Simulation summary

Crystal & Symmetry & System & Functional & Remark & Result \\
\hline
Hf$_{8}$C$_{5}$N$_{3}$ & R$\bar{3}$m, #166 & neutral $\mathrm{V_{Hf}}$ defect (next to 4 C and 2 N), periodic cell with 32 atoms & HISS & - & DOS within ~0.4 eV of E$_{F}$ 0.090 states/eV per atom \\
LaYAgAl & P4mm, #99 & $\mathrm{Pb_{Al}}$ defect, 1 of 8 replaced & r²SCAN+SOC & - & energy of substitution -0.47 eV \\
Al$_{2}$Ge$_{2}$O$_{7}$ & P2$_{1}$/m, #11 & - & hybrid DFT (HSE06) & - & a-axis lattice constant 4.861 Å; lattice parameter b 6.866 Å; length of lattice vector c 7.611 Å \\
CaCuSn & P4/nmm, #129 & - & HISS & - & DOS within ~0.4 eV of E$_{F}$ 0.376 states/eV per atom \\
Hf3Zr3CN5 & P3m1 & neutral Hf vacancy (site 1 of 3), 36-atom cell & hybrid DFT (HSE06) & - & DOS within ~0.4 eV of E$_{F}$ 0.203 states/eV per atom \\
Zr5S8 & C2/m & neutral Zr vacancy (site 3 of 3), 26-atom cell, Zr-rich & WC & doubtful: it includes the strain energy of another functional's geometry & formation energy 3.84 eV \\
Rb$_{3}$KC$_{4}$O$_{4}$ & Amm2, #38 & - & hybrid DFT (HSE06) & - & atomic volume 18.5 Å³/atom \\
Sb$_{4}$Se$_{3}$Te$_{3}$ & - & $\mathrm{Sn_{Sb}}$ defect (site 1 of 4) in a sheet, Sn doping level: 12.5% & r²SCAN+D3(BJ) & doubtful: the moment doesn't fit the electron count, so bands are partly filled on this k-mesh & M$_{tot}$ per cell 0.778 Bohr magnetons; largest local magnetic moment (spin contribution) 0.129 Bohr magnetons \\
Ta$_{2}$Mo$_{3}$ & R$\bar{3}$m, #166 & neutral $\mathrm{V_{Ta}}$ defect, periodic cell with 35 atoms & MS-PBEl & - & DOS within ~0.4 eV of E$_{F}$ 0.634 states/eV per atom \\
Hf4ZnGeC2 & P-6m2 & - & DFT (r2SCAN) & - & a-axis lattice constant 3.277 Å; length of lattice vector c 13.83 Å \\
ScAl$_{2}$Si & I$\bar{4}$m2, #119 & - & DFT (r2SCAN) & - & a-axis lattice constant 3.888 Å; length of lattice vector c 8.668 Å \\
Ba$_{2}$ZrSnO$_{6}$ & Fm$\bar{3}$m, #225 & $\mathrm{Pb_{Sn}}$ defect, 1 of 4 replaced & DFT (r2SCAN) & - & energy of substitution 3.02 eV \\